Simulation summary

* orthorhombic Hf<sub>0.5</sub>Zr<sub>0.5</sub>O<sub>2</sub> sandwiched between two TiN(111) electrodes, Ti atom (bonded to 1 O at 2.01 Å and 6 N at 2.17 to 2.24 Å; bonded to the added O; 2.5 Å into the electrode from the electrode's outer plane that the polarization points away from) at interstitial O (2.6 Å into the electrode from the electrode's outer plane that the polarization points towards) in a stack: PBEsol ΔSCF on r2SCAN geometries (remark: atoms' shifts narrowly missed their lab check; one small model of the interface; a lower structure may be missing; the stack's own moments are left out) Ti 2p3/2 core-electron binding energy (CEBE) from the Fermi level, with one-line calibration to experiment 455.93 eV, Ti 2p core-level shift relative to the mean binding energy inside the defect-free electrode 0.37 eV, initial-state Ti 2p CLS vs. the mean electrode-interior line without the defect 0.38 eV, final-state contribution to the Ti 2p core-level shift relative to the mean line inside the electrode without the defect -0.01 eV